Computed values

anatase (TiO₂), sulfur at an interstitial site, in the lowest form on its migration path by DFT-HSE06 (remark: not checked against measurements) -> lowest eigenvalue of the elastic dipole tensor in charge state +2, with the Fermi level at the VBM (positive for lattice expansion) 10.8 eV, intermediate principal double-force moment of the defect (elastic dipole, positive = expansive), charge +2, Fermi level at the top of the valence band 19.3 eV, maximum eigenvalue of the elastic dipole tensor P_ij for q = +2 and E_F = E_VBM (positive = expansive) 22.1 eV
Ru (P6₃/mmc, hexagonal), ordered Mn-for-Ru substitution (1 per 16 Ru sites), neutral Ru15Mn cell of symmetry P-6m2, in tension along [0001], other stresses relaxed by DFT-r2SCAN -> bond length d of the most stretched Ru–Ru pair at a tensile strain of 10% 2.916 angstrom, bond length d of the most stretched Ru–Ru pair at a tensile strain of 11.2% 2.979 angstrom, bond length d of the most stretched Ru–Ru pair at a tensile strain of 12.5% 3.047 angstrom, bond length d of the most stretched Ru–Ru pair at a tensile strain of 15% 3.142 angstrom, bond length d of the most stretched Ru–Ru pair at a tensile strain of 17.5% 3.221 angstrom
Hf₀.₅Zr₀.₅O₂:Pr (Pca2₁, 12.5% cation-site substitution, 3.12% of O sites vacant for charge balance), stress-free, one quasi-random Hf14Zr14Pr4O62 cell by DFT-PBEsol -> tr(ε^S)/3 (static, relative) 26.3, ε_aa(0) at fixed strain, a being the long axis 22.6, static relative permittivity ε_r along the b axis at constant strain 27.0, clamped static relative permittivity along the polar axis c 29.3
α-cristobalite SiO2(101) with 4.9 single silanols per nm², band of the umbrella of CH3 bonded to O (3 modes per cell) at the reacting site before the step O-Hf(OMe)3* + H2S → O-Hf(OMe)2(SH)* + MeOH (earlier: Hf(OMe)4 monomer binds at O-H and loses OMe as MeOH), 1.6 nm² cell by rev-vdW-DF2 (remark: such values missed their lab check in r2SCAN+rVV10) -> intensity-weighted band centre (harmonic) 1427 1/cm